| Formula | Symmetry | Case | Method | Remark | Linear pressure coefficient of ε(+2/+1) − E_VBM [meV/GPa] | Pressure coefficient of the depth of the (+2/+1) charge transition level below the conduction band edge [meV/GPa] |
|---|---|---|---|---|---|---|
| rhombohedral LaAlO3 | R-3c | magnesium–silicon defect pair (MgAl–SiAl), in its lowest form at each charge | HSE06 | rough, as the host's stress is far from linear; not checked against measurements | -8 | -1 |